Formula  Space group  Case  Functional  Surface energy σ [J m-2]
half-Heusler YNiBi  F-43m  (100) surface, no spin  r2SCAN+rVV10  1.4
NiBe  Pm-3m  (310) surface, no spin  PBE  2.5
Ra₂PdAg (001)  Amm2, no. 38  -  r2SCAN  0.3
half-Heusler TiNiSn  F-43m  (111) surface, no spin  r2SCAN+rVV10  2.1
MoAl12  Im-3  (310) surface  r2SCAN  1.3
Ti₂CdN (0001)  P6₃/mmc, no. 194  -  r2SCAN  1.7
KIr₂B₂H (001)  P4/mmm, no. 123  another cut  r2SCAN  0.7
La (112̄0)  P6/mmm, no. 191  -  PBE  0.8